According to DFT (r2SCAN), HfNb2Ge2 in No. 127 has a density ρ of 9.81 g cm⁻³, a ΔE vs. competing phases of 40 meV/atom, a cohesion energy of 6.01 eV atom⁻¹ and an electronic DOS g(E_F) of 0.23 per eV per atom.